Simulation summary

Compound; Space group; Case; Functional; Remark; Result
Ag₅AuIn₂; C222; +0.8% uniaxial strain along [010]; DFT-PBEsol; doubtful; strain energy Es 0.144 meV atom⁻¹
In₄AlP₅; Imm2; at 4 GPa; DFT-PBEsol; -; reciprocal of the direction-averaged inverse hole effective mass 0.197 m0
MgZn₂Te₃; P6₃mc; -; PBE+D3(BJ); -; E_form -0.5 eV per atom
NaLiCl₂; P4/mmm; -; DFT-PBE; doubtful; reciprocal of the direction-averaged inverse hole effective mass 1.271 m0